Compound  Space group  System  Theory  Remark  Result
Mo2Ti2N3  I4/mmm, #139  (100) slab, 6.3 Å thick film  vdW-DF3-opt1  -  density of electronic states g(E) within roughly 0.2 eV on either side of the Fermi level 0.628 states/eV per atom
GaNi2La2  P4/mbm, #127  (100) slab, 10.8 Å thick film  r2SCAN+rVV10  -  density of electronic states g(E) within roughly 0.2 eV on either side of the Fermi level 0.826 states/eV per atom
Zn2Rh3Sb  P-3m1, #164  (11-20) slab, 6.5 Å thick film  HSE06  -  density of electronic states g(E) within roughly 0.2 eV on either side of the Fermi level 0.353 states/eV per atom
MnTa  -  (110)-oriented film, roughly 13 Å in thickness, outermost Mn sites occupied by Co  r2SCAN  -  density of electronic states g(E) within roughly 0.2 eV on either side of the Fermi level 0.359 states/eV per atom
Au6Pd2Hf  -  (100)-oriented film, approximately 12 Å thick, indexed in the unit cell of the ordered structure  HSEsol  -  density of electronic states g(E) within roughly 0.2 eV on either side of the Fermi level 0.364 states/eV per atom
AuTa8  I4/mmm, #139  (001) slab, 5.1 Å thick film  PBEsol  -  density of electronic states g(E) within roughly 0.2 eV on either side of the Fermi level 1.306 states/eV per atom
RuCr8  I4/mmm, #139  (110) slab, 18.1 Å thick film  PBEsol  -  density of electronic states g(E) within roughly 0.2 eV on either side of the Fermi level 1.107 states/eV per atom
Al2Nb2Ti3  R-3m, #166  (0001) slab, 13.3 Å thick film  LDA  -  density of electronic states g(E) within roughly 0.2 eV on either side of the Fermi level 1.187 states/eV per atom
Ni2H  P-3m1, #164  (10-11) slab, 9.6 Å thick film  r2SCAN  -  density of electronic states g(E) within roughly 0.2 eV on either side of the Fermi level 0.872 states/eV per atom; spin polarization near EF -60.83 %; largest single-site spin moment (m_max) 0.810 Bohr magnetons
ZrYAs  I4/mmm, #139  (100) slab, 4.0 Å thick film  HSE06  -  density of electronic states g(E) within roughly 0.2 eV on either side of the Fermi level 1.030 states/eV per atom
CaPdBi  F-43m  (110) surface, 4.7 Å film  optB88-vdW  -  density of electronic states g(E) within roughly 0.2 eV on either side of the Fermi level 0.920 states/eV per atom
L12 FeNi3  Pm-3m, #221  (311) slab, 5.3 Å thick film  optPBE-vdW  -  density of electronic states g(E) within roughly 0.2 eV on either side of the Fermi level 1.137 states/eV per atom; spin polarization near EF -67.78 %; largest single-site spin moment (m_max) 2.990 Bohr magnetons
Ca3Pt2In3  P-62m  (10-10) surface, 19.1 Å film  vdW-DF-cx  doubtful  density of electronic states g(E) within roughly 0.2 eV on either side of the Fermi level 0.577 states/eV per atom
TaV3Ga2C2  P3m1  (11-20) surface, 4.4 Å film  r2SCAN+D3(BJ)-ATM  -  density of electronic states g(E) within roughly 0.2 eV on either side of the Fermi level 0.507 states/eV per atom
InRu4Sc5  P4/mmm, #123  -  PBEsol  -  density of electronic states g(E) within roughly 0.2 eV on either side of the Fermi level 0.625 states/eV per atom; shear modulus (VRH average) 54.41 GPa; VRH Young's modulus 142.3 GPa; elastic stiffness c11 235.6 GPa; elastic stiffness c12 82.12 GPa; elastic stiffness c13 85.54 GPa
InPd8  I4/mmm, #139  (110) slab, 5.9 Å thick film  r2SCAN  -  density of electronic states g(E) within roughly 0.2 eV on either side of the Fermi level 1.199 states/eV per atom
Co3NbTi2  Imma, #74  (001) slab, 17.6 Å thick film  PBEsol  -  density of electronic states g(E) within roughly 0.2 eV on either side of the Fermi level 0.840 states/eV per atom
MoTaSe4  Pm, #6  -  LDA  -  density of electronic states g(E) within roughly 0.2 eV on either side of the Fermi level 0.564 states/eV per atom
HfZrAg  I4mm  (100) surface, 4.8 Å film  r2SCAN  -  density of electronic states g(E) within roughly 0.2 eV on either side of the Fermi level 1.160 states/eV per atom
Mg3PtPd  -  (001) film, about 9 Å thick ({110} on the underlying tetragonal axes)  r2SCAN  -  density of electronic states g(E) within roughly 0.2 eV on either side of the Fermi level 0.366 states/eV per atom
TiTaMo2  P4mm  (110) surface, 6.7 Å film  PBEsol  -  density of electronic states g(E) within roughly 0.2 eV on either side of the Fermi level 1.224 states/eV per atom
CuCo4  I4/m, #87  (110) slab, 11.7 Å thick film  HSE06  doubtful: the cells may be in different spin or electronic states, so their differences needn't come from the stated change  density of electronic states g(E) within roughly 0.2 eV on either side of the Fermi level 0.227 states/eV per atom; spin polarization near EF 12.65 %; largest single-site spin moment (m_max) 2.294 Bohr magnetons
FrK2CrO4  I-42m  (100) surface, 6.4 Å film  PBEsol  -  density of electronic states g(E) within roughly 0.2 eV on either side of the Fermi level 0.627 states/eV per atom; spin polarization near EF 89.66 %; largest single-site spin moment (m_max) 0.651 Bohr magnetons
MoCrAs2  Pmc21, #26  (010) slab, 6.2 Å thick film  r2SCAN+rVV10  -  density of electronic states g(E) within roughly 0.2 eV on either side of the Fermi level 0.637 states/eV per atom
MnPd2Ga  -  (100) film, about 8 Å thick ({110} on the underlying tetragonal axes), with In for the outermost Ga  PBEsol  -  density of electronic states g(E) within roughly 0.2 eV on either side of the Fermi level 0.575 states/eV per atom; largest single-site spin moment (m_max) 4.113 Bohr magnetons
SnGaMg4  P4/mmm, #123  (101) slab, 7.6 Å thick film  PBEsol  -  density of electronic states g(E) within roughly 0.2 eV on either side of the Fermi level 0.534 states/eV per atom
NiPdPtCo  I-4m2, #119  -  vdW-DF-cx  -  density of electronic states g(E) within roughly 0.2 eV on either side of the Fermi level 1.264 states/eV per atom; average vF 2.807 10⁵ m/s; spin polarization near EF -63.48 %; largest single-site spin moment (m_max) 1.853 Bohr magnetons
AuAg4In  C2/m  (100) surface, 4.3 Å film  r2SCAN+SOC  doubtful  density of electronic states g(E) within roughly 0.2 eV on either side of the Fermi level 0.347 states/eV per atom
Sn2Se3  R-3m  sheet, 1 layer  HSE06+D3(BJ)  -  density of electronic states g(E) within roughly 0.2 eV on either side of the Fermi level 0.279 states/eV per atom
CuPt5  Cmmm, #65  -  BEEF-vdW  -  density of electronic states g(E) within roughly 0.2 eV on either side of the Fermi level 1.112 states/eV per atom
AuMgBa  -  (101)-oriented film, slab thickness of about 12 Å, indexed in the ordered cell, Au atoms nearest the surface replaced with Ge  r2SCAN  -  density of electronic states g(E) within roughly 0.2 eV on either side of the Fermi level 0.651 states/eV per atom
marcasite-type NiSe2  Pnnm, #58  (001) slab, 9.1 Å thick film  HSE06  -  density of electronic states g(E) within roughly 0.2 eV on either side of the Fermi level 0.452 states/eV per atom